Computed values

* YSi<sub>8</sub>O (space group R-3m): r²SCAN shear modulus 68 GPa, Young's modulus 167 GPa
* WSi<sub>12</sub>As<sub>6</sub> (space group P-1): r²SCAN volume 21.7 Å³ per atom
* intermetallic RuRhAl<sub>4</sub> (space group P4/mmm): r²SCAN magnetic moment 0.00 μB per atom
* tin oxide SnO (space group P31c): TASK calculated band gap 2.49 eV; vs measured: SnO (P4/nmm): band gap = 0.7 eV (indirect, approximate)
* lithium palladium hydride LiPd<sub>3</sub>H<sub>4</sub> (space group Pbam), (110)-oriented surface: r²SCAN surface energy 0.81 J/m²
* nickel osmium telluride NiOsTe<sub>4</sub> (space group P2<sub>1</sub>/c): PBEsol formation energy -0.12 eV per atom
* cerium beryllium aluminum oxide Ce<sub>3</sub>Be<sub>3</sub>Al<sub>2</sub>O<sub>12</sub> (space group Ia-3d): r²SCAN density 5.61 g/cm³, energy above competing phases 113 meV/atom, cohesive energy 6.52 eV/atom
* B<sub>9</sub>C<sub>2</sub>N<sub>9</sub> (space group P1): HSE06 calculated band gap 3.52 eV